Computed values

ωB97M-V//ωB97X-D3(BJ) gives the gas-phase ion-pair formation e⁻ + RhF2Cl → RhF2⁺ + Cl⁻ + e⁻ (remark: not checked against measurements) a thermochemical onset at 0 K of 9.05 eV.